Computed values

Compound, Symmetry, Case, Functional, Energy of formation [eV]
Sc3Ag2Zn2, I4mm, "neutral Zn vacancy, Zn-rich", r²SCAN, 1.20